First-principles data

Within r2SCAN, Ti5Ir4Cu (P4/mmm, #123) is found to have a Ti–Cu nearest-neighbor distance of 2.66 Å and a Ti–Ir nearest-neighbor distance of 2.67 Å.

Within r2SCAN, PdGa5 (I4/mcm, #140) is found to have a Pd–Ga nearest-neighbor distance of 2.48 Å and a dNN(Ga–Ga) of 2.64 Å.

Within r2SCAN, Sr5InSi2 (I4/mcm, #140) is found to have a dNN(Si–Si) of 2.48 Å, a Sr–Si nearest-neighbor distance of 3.27 Å and a Sr–In nearest-neighbor distance of 3.58 Å.

Within r2SCAN+U+rVV10, MnPuI6 (P-31m, #162) is found to have a Mn–I nearest-neighbor distance of 2.91 Å and a Pu–I nearest-neighbor distance of 3.00 Å.

BaGa2O4 (P63) was studied in r2SCAN, where its Ga–O nearest-neighbor distance equals 1.82 Å and its Ba–O nearest-neighbor distance equals 2.62 Å.

Within r2SCAN, TlAcBi2O6 (R3, #146) is found to have a Bi–O nearest-neighbor distance of 2.19 Å, a Tl–O nearest-neighbor distance of 2.25 Å and an Ac–O nearest-neighbor distance of 2.44 Å.

CsScGeS4 (P21/m) was studied in r2SCAN+rVV10, where its Ge–S nearest-neighbor distance equals 2.17 Å, its Sc–S nearest-neighbor distance equals 2.55 Å and its Cs–S nearest-neighbor distance equals 3.28 Å.

MgMnGaO4 (P4_122, #91) was studied in r2SCAN+U, where its Ga–O nearest-neighbor distance equals 1.86 Å, its Mn–O nearest-neighbor distance equals 1.95 Å and its Mg–O nearest-neighbor distance equals 2.02 Å.

Sr3Sc2O5Te (P4/mmm, #123) was studied in r2SCAN, where its Sc–O nearest-neighbor distance equals 1.96 Å, its Sr–O nearest-neighbor distance equals 2.55 Å and its Sr–Te nearest-neighbor distance equals 3.48 Å.

Within r2SCAN, Pb2MgUO6 (P2_1/c, #14) is found to have a U–O nearest-neighbor distance of 2.04 Å, a Mg–O nearest-neighbor distance of 2.11 Å and a Pb–O nearest-neighbor distance of 2.45 Å.

KNaGeO3 (Pna21) was studied in r2SCAN, where its Ge–O nearest-neighbor distance equals 1.71 Å, its Na–O nearest-neighbor distance equals 2.24 Å and its K–O nearest-neighbor distance equals 2.79 Å.

Within r2SCAN, Fe3Pt12Al (P4/mmm, #123) is found to have a Fe–Pt nearest-neighbor distance of 2.74 Å, a Pt–Al nearest-neighbor distance of 2.74 Å and a dNN(Pt–Pt) of 2.74 Å.

C26H31NO4 (P1, #1) was studied in r2SCAN+rVV10, where its H–O nearest-neighbor distance equals 0.98 Å, its C–H nearest-neighbor distance equals 1.08 Å, its dNN(C–C) equals 1.34 Å, its C–O nearest-neighbor distance equals 1.36 Å and its C–N nearest-neighbor distance equals 1.45 Å.

Within r2SCAN+rVV10, C14H14N2O3 (P-1) is found to have a H–N nearest-neighbor distance of 1.01 Å, a C–H nearest-neighbor distance of 1.08 Å, a C–O nearest-neighbor distance of 1.22 Å, a dNN(C–C) of 1.35 Å and a C–N nearest-neighbor distance of 1.37 Å.

Within r2SCAN+rVV10, C10H20O3S2 (P-1, #2) is found to have a C–H nearest-neighbor distance of 1.09 Å, a C–O nearest-neighbor distance of 1.42 Å and a C–S nearest-neighbor distance of 1.81 Å.

Within r2SCAN, Ti2FeIr (Fm-3m, #225) is found to have a Ti–Fe nearest-neighbor distance of 2.64 Å and a Ti–Ir nearest-neighbor distance of 2.64 Å.

Within r2SCAN, Ca3Au5 (P-62m) is found to have a dNN(Au–Au) of 2.86 Å and a Ca–Au nearest-neighbor distance of 3.03 Å.

Within r2SCAN, NbCoAu (Cmcm) is found to have a dNN(Co–Co) of 2.33 Å, a Co–Au nearest-neighbor distance of 2.55 Å and a Nb–Co nearest-neighbor distance of 2.61 Å.

Within r2SCAN+U+rVV10, TlMoBr5 (P-1, #2) is found to have a Mo–Br nearest-neighbor distance of 2.51 Å and a Tl–Br nearest-neighbor distance of 3.33 Å.

Within r2SCAN+U, Li4CrAsO6 (C2, #5) is found to have an As–O nearest-neighbor distance of 1.84 Å, a Cr–O nearest-neighbor distance of 1.98 Å and a Li–O nearest-neighbor distance of 2.02 Å.

TiTaCo2Ir2Zn2 (P-4m2, #115) was studied in r2SCAN, where its Co–Zn nearest-neighbor distance equals 2.60 Å, its Ir–Zn nearest-neighbor distance equals 2.60 Å, its Ti–Co nearest-neighbor distance equals 2.60 Å, its Ti–Ir nearest-neighbor distance equals 2.60 Å and its Ta–Ir nearest-neighbor distance equals 2.62 Å.

Within r2SCAN+rVV10, BaSrZnTe3 (Pnma, #62) is found to have a Zn–Te nearest-neighbor distance of 2.63 Å, a Sr–Te nearest-neighbor distance of 3.27 Å and a Ba–Te nearest-neighbor distance of 3.51 Å.

Within r2SCAN, Rb2Zn(N3)4 (Pca2_1, #29) is found to have a dNN(N–N) of 1.15 Å, a Zn–N nearest-neighbor distance of 1.98 Å and a Rb–N nearest-neighbor distance of 3.00 Å.

SnTeS4 (C2/m, #12) was studied in r2SCAN+rVV10, where its Sn–S nearest-neighbor distance equals 2.58 Å and its Te–S nearest-neighbor distance equals 2.67 Å.